Simulation summary

| Compound | Theory | Zero-spin state above the triplet [eV] |
|---|---|---|
| OV⁰ in 3C-SiC at (+0.15, +0.15, −2)% strain | r2SCAN with broken-symmetry determinants | 0.19 |
| NV defect (q = −1) in 3C-SiC with one Sn atom in a back position and strain components of +2%, +0.6% and 0% | r2SCAN energies of spin-polarised determinants | 0.15 |
| NV⁻ center in diamond under (−0.25, −0.25, 0)% strain | r2SCAN with broken-symmetry determinants | 0.29 |